{"compound": "Cu2HgSnTe2Se2", "space_group": "Fmm2, #42", "method": "r2SCAN+rVV10", "ρλ figure of merit along the worst transport axis [×10⁻¹⁶ Ω m²]": 547}
{"compound": "Mg2IrAl", "space_group": "P63/mmc, #194", "method": "r²SCAN", "ρλ figure of merit along the worst transport axis [×10⁻¹⁶ Ω m²]": 13.2}